Simulation summary

Formula & Symmetry & Functional & Remark & Result \\
\hline
L11 PtAg & - & r2SCAN & metallic, and in good metals electrons carry most of the heat & Pugh's ductility index (B/G) 3.10; longitudinal acoustic velocity 4.07 km s⁻¹; S-wave velocity V$_S$ 1.93 km s⁻¹; mean acoustic wave velocity 2.17 km s⁻¹; θ$_D$ 257 K; κ$_{min}$ 0.69 W/(m K) \\
AuSnAs & C2 & r²SCAN+rVV10 & - & bulk modulus K 62 GPa \\